First-principles data

Formula & Case & Theory & Remark & Result \\
\hline
a-InGaZnO$_{4}$ model prepared by cooling at 3 K/ps & O atom (of those within 4 Å) whose 1s level changes most at an O vacancy (charge +2) & LAK with a full core hole on r2SCAN geometries & such values missed their lab check; a learned potential made the glass; some sites aren't minima in HSE06; some sites include a lasting rearrangement of the glass & arithmetic mean of the oxygen K-edge onsets of the 3 sites whose bonding environment is 3 In (defined at 0.25 Mb, 1 eV spectral broadening, energy axis calibrated with the measured ZnO peak) 530.57 eV; onset energy E$_{onset}$ of the O K absorption edge at 0.25 Mb (average of the 3 sites with a first coordination shell of 1 In, 2 Ga and 1 Zn, 1 eV broadening, calibrated against the measured ZnO peak) 532.20 eV; onset energy E$_{onset}$ of the O K absorption edge at 0.25 Mb (average of the 4 sites with a first coordination shell of 1 In, 1 Ga and 1 Zn, 1 eV broadening, calibrated against the measured ZnO peak) 531.67 eV; onset energy E$_{onset}$ of the O K absorption edge at 0.25 Mb (average of the 4 sites with a first coordination shell of 1 In, 1 Ga and 2 Zn, 1 eV broadening, calibrated against the measured ZnO peak) 531.95 eV; E$_{centroid}$ (O K-edge XAS, 528–548 eV, 1 eV broadening, calibrated to expt. ZnO peak, avg. of 38 sites) 538.45 eV; O K-edge absorption centroid (528–548 eV, 1 eV broadening, calibrated to the measured ZnO peak, minimum over 38 sites) 537.76 eV \\
amorphous indium gallium zinc oxide with an atomic ratio of In:Ga:Zn = 10:1:1 & O atom (neighbours Zn at 2.05 Å (which has 4 O), In at 2.07 Å (5 O), In at 2.22 Å (6 O), In at 2.40 Å (6 O)), defect-free quenched configuration #6, spectral broadening 1 eV, measured ZnO peak used as the energy calibration standard & r2SCAN with half a core hole & such values missed their lab check; a learned potential made the glass & O K-edge XANES onset energy at σ = 0.25 Mb 531.36 eV; intensity-weighted mean energy of the O K-edge absorption (528–548 eV) 538.45 eV; location of the 1st of 3 maxima in the O K-edge absorption cross-section 533.7 eV; energy of the 2nd of 3 peaks in the O K-edge XANES 537.4 eV; energy of the 3rd of 3 peaks in the O K-edge XAS spectrum 547.2 eV \\
amorphous indium gallium zinc oxide with an atomic ratio of In:Ga:Zn = 1:3:2 & O atom (neighbours Zn at 1.87 Å (which has 4 O), Zn at 1.97 Å (4 O), In at 2.03 Å (5 O); 3.18 Å from the defect) at an O vacancy (charge +2; the missing O was bonded to 2 In and 2 Zn; nearest metals In at 2.0 Å, In at 2.2 Å, Zn at 2.7 Å, Zn at 3.2 Å and Zn at 3.7 Å), broadened by 1 eV, energy scale aligned to the experimental peak of ZnO & r2SCAN with half a core hole & such values missed their lab check; a learned potential made the glass & O K-edge XANES onset energy at σ = 0.25 Mb 531.11 eV; intensity-weighted mean energy of the O K-edge absorption (528–548 eV) 538.67 eV; location of the 1st of 3 maxima in the O K-edge absorption cross-section 533.9 eV; energy of the 2nd of 3 peaks in the O K-edge XANES 538.0 eV; energy of the 3rd of 3 peaks in the O K-edge XAS spectrum 543.6 eV \\
a-In-Zn-O (cation ratio In:Zn = 1:5) & O atom (neighbours Zn at 1.89 Å (which has 3 O), Zn at 1.94 Å (3 O), Zn at 1.99 Å (4 O), In at 2.23 Å (6 O); 3.45 Å from the defect) at an O vacancy (charge +2; the missing O was bonded to 4 Zn; nearest metals Zn at 2.1 Å, Zn at 2.5 Å, Zn at 2.6 Å, Zn at 2.7 Å and Zn at 3.7 Å), broadened by 1 eV, energy scale aligned to the experimental peak of ZnO & r2SCAN with half a core hole & such values missed their lab check; a learned potential made the glass; includes a lasting rearrangement of the glass & O K-edge XANES onset energy at σ = 0.25 Mb 531.75 eV; intensity-weighted mean energy of the O K-edge absorption (528–548 eV) 538.94 eV; location of the 1st of 3 maxima in the O K-edge absorption cross-section 534.5 eV; energy of the 2nd of 3 peaks in the O K-edge XANES 537.2 eV; energy of the 3rd of 3 peaks in the O K-edge XAS spectrum 540.0 eV \\
amorphous indium gallium zinc oxide with an atomic ratio of In:Ga:Zn = 1:4:1 & O atom (of a hydroxyl; neighbours Ga at 1.87 Å (which has 5 O), Ga at 1.98 Å (5 O); H at 0.964 Å; 0.96 Å from the defect) at interstitial H (charge +1; as a hydroxyl; nearest metals Ga at 2.5 Å, Ga at 2.5 Å, Ga at 2.8 Å, Ga at 2.8 Å and In at 3.0 Å), broadened by 1 eV, energy scale aligned to the experimental peak of ZnO & r2SCAN with a full core hole & such values missed their lab check; a learned potential made the glass & O K-edge XANES onset energy at σ = 0.25 Mb 533.87 eV; intensity-weighted mean energy of the O K-edge absorption (528–548 eV) 539.42 eV; location of the 1st of 2 maxima in the O K-edge absorption cross-section 536.5 eV; energy of the 2nd of 2 peaks in the O K-edge XANES 541.9 eV \\
amorphous indium gallium zinc oxide with an atomic ratio of In:Ga:Zn = 1:3:6 & O atom (neighbours Ga at 1.84 Å (which has 4 O), Zn at 1.93 Å (4 O), In at 2.21 Å (6 O); 3.0 Å from the defect) at an O vacancy (charge +2; the missing O was bonded to 1 Ga and 3 Zn; nearest metals Zn at 2.0 Å, Zn at 2.0 Å, Ga at 2.2 Å, Zn at 2.8 Å and Ga at 3.0 Å), broadened by 1 eV, energy scale aligned to the experimental peak of ZnO & LAK with a full core hole on r2SCAN geometries & such values missed their lab check; a learned potential made the glass; includes a lasting rearrangement of the glass & O K-edge XANES onset energy at σ = 0.25 Mb 531.61 eV; intensity-weighted mean energy of the O K-edge absorption (528–548 eV) 538.55 eV; location of the 1st of 3 maxima in the O K-edge absorption cross-section 533.2 eV; energy of the 2nd of 3 peaks in the O K-edge XANES 537.2 eV; energy of the 3rd of 3 peaks in the O K-edge XAS spectrum 544.7 eV \\
a-In-Zn-O (cation ratio In:Zn = 2:1) & O atom (neighbours In at 2.12 Å (which has 5 O), In at 2.18 Å (6 O), In at 2.22 Å (5 O), In at 2.23 Å (6 O); 2.38 Å from the defect) at an O vacancy (charge +2; the missing O was bonded to 3 In and 1 Zn; nearest metals Zn at 1.9 Å, In at 2.1 Å, In at 2.4 Å, In at 2.9 Å and In at 3.3 Å), broadened by 1 eV, energy scale aligned to the experimental peak of ZnO & r2SCAN with half a core hole & such values missed their lab check; a learned potential made the glass; includes a lasting rearrangement of the glass & O K-edge XANES onset energy at σ = 0.25 Mb 531.29 eV; intensity-weighted mean energy of the O K-edge absorption (528–548 eV) 538.31 eV; location of the 1st of 2 maxima in the O K-edge absorption cross-section 533.4 eV; energy of the 2nd of 2 peaks in the O K-edge XANES 538.8 eV \\
a-Ga-Zn-O (cation ratio Ga:Zn = 1:5) & O atom (neighbours Ga at 1.89 Å (which has 4 O), Zn at 1.91 Å (4 O), Zn at 1.98 Å (4 O), Zn at 2.08 Å (4 O)), defect-free quenched configuration #2, spectral broadening 1 eV, measured ZnO peak used as the energy calibration standard & r2SCAN with a full core hole & such values missed their lab check; a learned potential made the glass & O K-edge XANES onset energy at σ = 0.25 Mb 532.60 eV; intensity-weighted mean energy of the O K-edge absorption (528–548 eV) 539.01 eV; location of the 1st of 3 maxima in the O K-edge absorption cross-section 536.0 eV; energy of the 2nd of 3 peaks in the O K-edge XANES 537.6 eV; energy of the 3rd of 3 peaks in the O K-edge XAS spectrum 546.1 eV \\
amorphous indium gallium zinc oxide with an atomic ratio of In:Ga:Zn = 1:1:2 & O atom (neighbours Zn at 1.96 Å (which has 3 O), Ga at 2.03 Å (3 O), In at 2.13 Å (5 O), Zn at 2.19 Å (4 O); 2.96 Å from the defect) at an O vacancy (charge 0; the missing O was bonded to 2 In, 1 Ga and 1 Zn; nearest metals Ga at 1.6 Å, In at 1.9 Å, Zn at 2.3 Å, In at 2.7 Å and Ga at 3.0 Å), broadened by 1 eV, energy scale aligned to the experimental peak of ZnO & LAK with a full core hole on r2SCAN geometries & such values missed their lab check; a learned potential made the glass; includes a lasting rearrangement of the glass & O K-edge XANES onset energy at σ = 0.25 Mb 531.46 eV; intensity-weighted mean energy of the O K-edge absorption (528–548 eV) 538.31 eV; location of the 1st of 2 maxima in the O K-edge absorption cross-section 532.8 eV; energy of the 2nd of 2 peaks in the O K-edge XANES 536.4 eV \\
a-In-Zn-O (cation ratio In:Zn = 1:3) & O atom (of a hydroxyl; neighbours In at 2.10 Å (which has 6 O), In at 2.20 Å (5 O), In at 2.32 Å (6 O); H at 0.973 Å; 0.97 Å from the defect) at interstitial H (charge +1; as a hydroxyl; nearest metals Zn at 2.3 Å, In at 2.5 Å, In at 2.5 Å, In at 2.7 Å and In at 2.8 Å), broadened by 1 eV, energy scale aligned to the experimental peak of ZnO & r2SCAN with half a core hole & such values missed their lab check; a learned potential made the glass & O K-edge XANES onset energy at σ = 0.25 Mb 533.66 eV; intensity-weighted mean energy of the O K-edge absorption (528–548 eV) 540.07 eV; location of the 1st of 2 maxima in the O K-edge absorption cross-section 536.2 eV; energy of the 2nd of 2 peaks in the O K-edge XANES 541.2 eV \\
amorphous-phase In$_{2}$O$_{3}$ & O atom (of a hydroxyl; neighbours In at 2.22 Å (which has 6 O), In at 2.25 Å (6 O), In at 2.27 Å (6 O); H at 0.985 Å; 0.98 Å from the defect) at interstitial H (charge +1; as a hydroxyl; nearest metals In at 2.4 Å, In at 2.7 Å, In at 2.8 Å, In at 2.9 Å and In at 3.7 Å), broadened by 1 eV, energy scale aligned to the experimental peak of ZnO & LAK with a full core hole on r2SCAN geometries & such values missed their lab check; a learned potential made the glass & O K-edge XANES onset energy at σ = 0.25 Mb 533.30 eV; intensity-weighted mean energy of the O K-edge absorption (528–548 eV) 539.27 eV; location of the 1st of 2 maxima in the O K-edge absorption cross-section 535.4 eV; energy of the 2nd of 2 peaks in the O K-edge XANES 539.9 eV \\
amorphous In-Ga-Zn oxide (In:Ga:Zn = 4:1:1) & O atom (of a hydroxyl; neighbours In at 2.09 Å (which has 5 O), In at 2.28 Å (6 O), In at 2.41 Å (6 O); H at 0.972 Å; 0.97 Å from the defect) at interstitial H (charge +1; as a hydroxyl; nearest metals In at 2.5 Å, In at 2.5 Å, In at 2.8 Å, In at 3.0 Å and In at 3.3 Å), 1 eV broadening, energy scale calibrated to ZnO's measured peak & r2SCAN with a full core hole & such values missed their lab check; a learned potential made the glass & O K-edge XANES onset energy at σ = 0.25 Mb 533.14 eV; intensity-weighted mean energy of the O K-edge absorption (528–548 eV) 539.33 eV; location of the 1st of 3 maxima in the O K-edge absorption cross-section 535.7 eV; energy of the 2nd of 3 peaks in the O K-edge XANES 538.0 eV; energy of the 3rd of 3 peaks in the O K-edge XAS spectrum 540.7 eV \\
a-Ga-Zn-O (cation ratio Ga:Zn = 2:1) & O atom (of a hydroxyl; neighbours Ga at 1.89 Å (which has 5 O), Zn at 1.95 Å (4 O); H at 0.968 Å; 0.97 Å from the defect) at interstitial H (charge +1; as a hydroxyl; nearest metals Zn at 2.4 Å, Ga at 2.4 Å, Ga at 2.6 Å, Zn at 2.6 Å and Ga at 2.8 Å), broadened by 1 eV, energy scale aligned to the experimental peak of ZnO & r2SCAN with a full core hole & such values missed their lab check; a learned potential made the glass; includes a lasting rearrangement of the glass & O K-edge XANES onset energy at σ = 0.25 Mb 534.08 eV; intensity-weighted mean energy of the O K-edge absorption (528–548 eV) 539.58 eV; location of the 1st of 2 maxima in the O K-edge absorption cross-section 537.1 eV; energy of the 2nd of 2 peaks in the O K-edge XANES 542.9 eV \\
amorphous indium gallium zinc oxide with an atomic ratio of In:Ga:Zn = 5:1:6 & O atom (neighbours Zn at 1.91 Å (which has 4 O), In at 2.06 Å (5 O), In at 2.16 Å (6 O)), defect-free quenched configuration #7, spectral broadening 1 eV, measured ZnO peak used as the energy calibration standard & r2SCAN with half a core hole & such values missed their lab check; a learned potential made the glass & O K-edge XANES onset energy at σ = 0.25 Mb 531.47 eV; intensity-weighted mean energy of the O K-edge absorption (528–548 eV) 538.28 eV; location of the 1st of 3 maxima in the O K-edge absorption cross-section 534.1 eV; energy of the 2nd of 3 peaks in the O K-edge XANES 536.9 eV; energy of the 3rd of 3 peaks in the O K-edge XAS spectrum 539.0 eV \\
amorphous In-Zn oxide (In:Zn = 5:1) & O atom (of a hydroxyl; neighbours In at 2.24 Å (which has 6 O), In at 2.37 Å (6 O), In at 2.46 Å (6 O); H at 0.971 Å; 0.97 Å from the defect) at interstitial H (charge +1; as a hydroxyl; nearest metals In at 2.7 Å, Zn at 2.7 Å, In at 2.8 Å, In at 2.9 Å and In at 3.2 Å), 1 eV broadening, energy scale calibrated to ZnO's measured peak & r2SCAN with a full core hole & such values missed their lab check; a learned potential made the glass; includes a lasting rearrangement of the glass & O K-edge XANES onset energy at σ = 0.25 Mb 533.05 eV; intensity-weighted mean energy of the O K-edge absorption (528–548 eV) 538.87 eV; location of the 1st of 2 maxima in the O K-edge absorption cross-section 535.2 eV; energy of the 2nd of 2 peaks in the O K-edge XANES 539.2 eV \\
amorphous indium gallium zinc oxide with an atomic ratio of In:Ga:Zn = 2:3:1 & O atom (neighbours Ga at 1.82 Å (which has 4 O), Ga at 1.84 Å (4 O), Zn at 2.09 Å (5 O)), defect-free quenched configuration #5, spectral broadening 1 eV, measured ZnO peak used as the energy calibration standard & r2SCAN with half a core hole & such values missed their lab check; a learned potential made the glass & O K-edge XANES onset energy at σ = 0.25 Mb 532.43 eV; intensity-weighted mean energy of the O K-edge absorption (528–548 eV) 539.29 eV; location of the 1st of 5 maxima in the O K-edge absorption cross-section 534.9 eV; energy of the 2nd of 5 peaks in the O K-edge XANES 536.4 eV; energy of the 3rd of 5 peaks in the O K-edge XAS spectrum 537.8 eV; E$_{peak}$ (O K-edge XAS, peak 4 of 5) 542.7 eV \\
amorphous Ga-Zn oxide (Ga:Zn = 1:1) & O atom (neighbours Zn at 1.89 Å (which has 4 O), Zn at 1.91 Å (4 O), Zn at 2.01 Å (4 O), Zn at 2.03 Å (4 O)), defect-free, quenched sample 3, 1 eV broadening, energy scale calibrated to ZnO's measured peak & r2SCAN with a full core hole & such values missed their lab check; a learned potential made the glass & O K-edge XANES onset energy at σ = 0.25 Mb 532.08 eV; intensity-weighted mean energy of the O K-edge absorption (528–548 eV) 538.69 eV; location of the 1st of 2 maxima in the O K-edge absorption cross-section 534.2 eV; energy of the 2nd of 2 peaks in the O K-edge XANES 536.7 eV \\
amorphous indium gallium zinc oxide with an atomic ratio of In:Ga:Zn = 2:1:3 & O atom (neighbours Zn at 1.93 Å (which has 4 O), Zn at 1.96 Å (4 O), Zn at 2.00 Å (4 O), In at 2.29 Å (5 O); 2.48 Å from the defect) at an O vacancy (charge +2; the missing O was bonded to 1 In, 1 Ga and 2 Zn; nearest metals Zn at 2.1 Å, Zn at 2.1 Å, In at 2.4 Å, Ga at 2.6 Å and In at 3.0 Å), broadened by 1 eV, energy scale aligned to the experimental peak of ZnO & r2SCAN with half a core hole & such values missed their lab check; a learned potential made the glass & O K-edge XANES onset energy at σ = 0.25 Mb 531.70 eV; intensity-weighted mean energy of the O K-edge absorption (528–548 eV) 538.83 eV; location of the 1st of 2 maxima in the O K-edge absorption cross-section 536.0 eV; energy of the 2nd of 2 peaks in the O K-edge XANES 540.3 eV \\
amorphous indium gallium zinc oxide with an atomic ratio of In:Ga:Zn = 2:1:2 & O atom (neighbours Zn at 2.04 Å (which has 5 O), Zn at 2.04 Å (5 O), In at 2.11 Å (5 O), In at 2.13 Å (6 O)), defect-free quenched configuration #5, spectral broadening 1 eV, measured ZnO peak used as the energy calibration standard & r2SCAN with half a core hole & such values missed their lab check; a learned potential made the glass & O K-edge XANES onset energy at σ = 0.25 Mb 531.70 eV; intensity-weighted mean energy of the O K-edge absorption (528–548 eV) 538.63 eV; location of the 1st of 4 maxima in the O K-edge absorption cross-section 533.2 eV; energy of the 2nd of 4 peaks in the O K-edge XANES 535.8 eV; energy of the 3rd of 4 peaks in the O K-edge XAS spectrum 540.2 eV; E$_{peak}$ (O K-edge XAS, peak 4 of 4) 543.0 eV \\
a-In-Zn-O (cation ratio In:Zn = 1:2) & O atom (neighbours Zn at 1.90 Å (which has 5 O), Zn at 1.99 Å (5 O), In at 2.12 Å (6 O), In at 2.27 Å (5 O)), defect-free quenched configuration #7, spectral broadening 1 eV, measured ZnO peak used as the energy calibration standard & LAK with a full core hole on r2SCAN geometries & such values missed their lab check; a learned potential made the glass & O K-edge XANES onset energy at σ = 0.25 Mb 532.13 eV; intensity-weighted mean energy of the O K-edge absorption (528–548 eV) 538.69 eV; location of the 1st of 4 maxima in the O K-edge absorption cross-section 535.2 eV; energy of the 2nd of 4 peaks in the O K-edge XANES 536.6 eV; energy of the 3rd of 4 peaks in the O K-edge XAS spectrum 542.8 eV; E$_{peak}$ (O K-edge XAS, peak 4 of 4) 547.3 eV \\
amorphous-phase Ga$_{2}$O$_{3}$ & O atom (neighbours Ga at 1.85 Å (which has 4 O), Ga at 1.87 Å (4 O), Ga at 1.95 Å (5 O); 3.12 Å from the defect) at an O vacancy (charge 0; the missing O was bonded to 3 Ga; nearest metals Ga at 1.6 Å, Ga at 1.7 Å, Ga at 1.8 Å, Ga at 3.2 Å and Ga at 3.4 Å), broadened by 1 eV, energy scale aligned to the experimental peak of ZnO & r2SCAN with half a core hole & such values missed their lab check; a learned potential made the glass & O K-edge XANES onset energy at σ = 0.25 Mb 532.77 eV; intensity-weighted mean energy of the O K-edge absorption (528–548 eV) 539.59 eV; location of the 1st of 3 maxima in the O K-edge absorption cross-section 534.8 eV; energy of the 2nd of 3 peaks in the O K-edge XANES 540.2 eV; energy of the 3rd of 3 peaks in the O K-edge XAS spectrum 546.1 eV \\
amorphous Ga-Zn oxide (Ga:Zn = 1:2) & O atom (neighbours Zn at 1.93 Å (which has 4 O), Zn at 2.01 Å (4 O), Zn at 2.03 Å (4 O), Zn at 2.27 Å (4 O)), defect-free, quenched sample 1, 1 eV broadening, energy scale calibrated to ZnO's measured peak & r2SCAN with half a core hole & such values missed their lab check; a learned potential made the glass & O K-edge XANES onset energy at σ = 0.25 Mb 531.50 eV; intensity-weighted mean energy of the O K-edge absorption (528–548 eV) 538.31 eV; location of the 1st of 2 maxima in the O K-edge absorption cross-section 534.3 eV; energy of the 2nd of 2 peaks in the O K-edge XANES 537.2 eV \\
a-Ga-Zn-O (cation ratio Ga:Zn = 5:1) & O atom (neighbours Ga at 1.87 Å (which has 4 O), Ga at 1.88 Å (5 O), Ga at 1.89 Å (4 O); 2.45 Å from the defect) at an O vacancy (charge 0; the missing O was bonded to 2 Ga and 1 Zn; nearest metals Ga at 1.3 Å, Zn at 1.8 Å, Ga at 2.4 Å, Ga at 2.9 Å and Zn at 3.5 Å), broadened by 1 eV, energy scale aligned to the experimental peak of ZnO & LAK with a full core hole on r2SCAN geometries & such values missed their lab check; a learned potential made the glass & O K-edge XANES onset energy at σ = 0.25 Mb 532.93 eV; intensity-weighted mean energy of the O K-edge absorption (528–548 eV) 538.81 eV; location of the 1st of 2 maxima in the O K-edge absorption cross-section 535.0 eV; energy of the 2nd of 2 peaks in the O K-edge XANES 538.9 eV \\
a-In-Ga-O (cation ratio In:Ga = 1:2) & O atom (of a hydroxyl; neighbours In at 2.22 Å (which has 6 O), In at 2.24 Å (7 O), In at 2.35 Å (6 O); H at 0.984 Å; 0.98 Å from the defect) at interstitial H (charge +1; as a hydroxyl; nearest metals Ga at 2.4 Å, In at 2.6 Å, In at 2.7 Å, In at 2.9 Å and Ga at 3.1 Å), broadened by 1 eV, energy scale aligned to the experimental peak of ZnO & r2SCAN with a full core hole & such values missed their lab check; a learned potential made the glass & O K-edge XANES onset energy at σ = 0.25 Mb 533.25 eV; intensity-weighted mean energy of the O K-edge absorption (528–548 eV) 539.46 eV; location of the 1st of 4 maxima in the O K-edge absorption cross-section 534.5 eV; energy of the 2nd of 4 peaks in the O K-edge XANES 536.3 eV; energy of the 3rd of 4 peaks in the O K-edge XAS spectrum 539.2 eV; E$_{peak}$ (O K-edge XAS, peak 4 of 4) 545.3 eV \\